Cl$_{3}$GeRb (201) surface [Pna2$_{1}$]; r2SCAN+rVV10; γ$_{surf}$: 0.19 J m-2
MgS$_{2}$Sr [R$\bar{3}$m]; r2SCAN+rVV10; formation energy per atom: -2.02 eV/atom
WO3 [I23]; r2SCAN+U; computed minimum direct band gap: 2.22 eV [measured: WO3 (P21/c): smallest direct gap = 3.5 eV (direct optical gap, photoelectrochemical)]
CeThTi6O16 [Cm]; HSE06 hybrid DFT; computed energy gap: 3.13 eV
Te$_{16}$V$_{19}$ [Pm]; r2SCAN+rVV10; highest magnetic moment on any atom: 2.28 Bohr magnetons; magnetization: 0.04 T; magnitude of the spin polarisation P at the Fermi energy: 8 %
RbLa2InGeTe2 [P63/mmc], (11-20) surface; r2SCAN+rVV10; vacuum work function: 3.36 eV
CaLi$_{3}$LuN$_{4}$Si [P2$_{1}$/m]; r2SCAN meta-GGA; bulk modulus K: 118 GPa
MoO$_{5}$Sr$_{2}$ [P1]; HSE06 hybrid DFT; cell volume per atom: 16.6 Å³/atom